Computed values

| formula | system | theory | result |
|---|---|---|---|
| aluminum and molybdenum co-doped Hf0.5Zr0.5O2, monoclinic P21/c polymorph, 12.5% and 6.25% of cation sites respectively | zero external stress, random alloy modelled by one Hf13Zr13Al4Mo2O64 SQS | r²SCAN+rVV10 | ECN of Al 4.9; mean bond distance of Al to its bonded neighbours 1.898 Å; ECN of Hf 6.4; mean bond distance of Hf to its bonded neighbours 2.115 Å; ECN of Zr 6.4; mean bond distance of Zr to its bonded neighbours 2.121 Å |
| lithium and silicon co-doped AlN, rocksalt phase, at 8.33% and 16.7% of the cation sites, respectively | zero external stress, random alloy modelled by one Al36Si8Li4N48 SQS | r²SCAN+rVV10 | ECN of Al 5.8; mean bond distance of Al to its bonded neighbours 2.005 Å; ECN of Li 5.9; mean bond distance of Li to its bonded neighbours 2.098 Å; ECN of Si 5.6; mean bond distance of Si to its bonded neighbours 1.913 Å |